| Crystal | Space group | System | Theory | Result |
|---|---|---|---|---|
| Sc4Pd2CuGa | R-3m | - | GGA-PBEsol | mean density of states in a window of roughly ±0.4 eV centred on E_F 0.712 states/eV per atom |
| CuSn4 | P4/nbm | (101) surface, 4.3 Å film | r2SCAN+SOC | surface formation energy 0.39 J/m2 |